First-principles data

At the r2SCAN meta-GGA level, Ba2Y2LiAg3 (space group I4mm) (-0.5% uniaxial strain along [001]) shows a volume of 28.9 Å³ per atom.
At the optB86b-vdW level, HfPd3 (space group Pm-3m) shows a lowest optical phonon at the zone centre (negative if imaginary) of 111.4 cm⁻¹.
According to SevenNet-l3i5 (machine-learned potential), the magnesium silver fluoride MgAgF₄ (space group P2₁/c) has a volume of 13.2 Å³ per atom.
At the BLYP level, LiGaSn (space group Fmmm) shows a density of states within about 0.2 eV of the Fermi level of 0.268 states/eV per atom.
At the r2SCAN meta-GGA level, NiZn2Si (space group I-4m2) (on the lattice of NiCu2Si) shows a density of states within about 0.2 eV of the Fermi level of 0.421 states/eV per atom, a mean Fermi velocity of 5.447 10⁵ m/s and a largest spin moment on one atom of 0.000 μB.
At the MACE-MPA-0 (machine-learned potential) level, the titanium chromium nitride TiCr₃N₄ (space group Pm3̄m) (remark: not the ground state) shows a bulk modulus of 215 GPa.
According to DFT-LDA, K2ScInCl6 (space group R-3) has a formation energy of -1.97 eV per atom.
At the DFT (PBEsol) level, the gallium aluminum antimonide GaAl₅Sb₆ (space group P3m1) (remark: without LO-TO splitting) shows a highest zone-center phonon frequency of 326 cm⁻¹.